DFT results

Formula	Space group	System	Method	Ionization potential [eV]
indium bismuth selenide (In3BiSe)	P21/m, No. 11	(010) surface plane, film thickness 8.9 Å	PBEsol	4.31